Simulation summary

* Ni₂MnIn (space group Fm-3m): r2SCAN meta-GGA density ρ 8.71 g/cm³, formation energy with respect to competing phases 49 meV atom⁻¹, cohesion energy 3.94 eV atom⁻¹, DOS at the Fermi level 0.83 per eV per atom
* Ag₂WSe₄ (space group I-42m): r2SCAN+rVV10 density ρ 6.38 g/cm³, formation energy with respect to competing phases 94 meV atom⁻¹, cohesion energy 3.88 eV atom⁻¹